Simulation summary

With harmonic transition-state theory on RPBE//rev-vdW-DF2, we obtain for the reaction Mo(CH2CHCH2)Cp(CO)2* → Mo(CH2CHCH)Cp(CO)2* + H* on Mo(110) precovered with 11.4 O per nm² (lateral cell area: 1.75 nm²) (remark: the layer has a lower arrangement that the search missed; the layer rearranges into a higher form than its reference, and a lower one may exist; may be too fast, as any rise to the separated fragments isn't counted) a log10 of the probability of reaction per impinging gas molecule at 300 °C, provided the layer does not block it of -26.5.
Calculations on Au on Mg's site in MgO (Fm-3m) (net spin 2 μB at charge +1 and 1 μB at charge 0) with DD-r2SCAN (remark: the spin is unsure; such values missed their lab check) yield a vertical emission energy for recombination of a conduction band electron with the defect in charge state +1 of 3.74 eV, a vertical optical transition energy for electron ionization at q = 0 of 6.55 eV, a vertical PL energy, valence band hole captured by the defect at q = 0 of 2.07 eV and an E_abs for hole photoemission to the valence band from q = +1 (vertical) of 4.89 eV.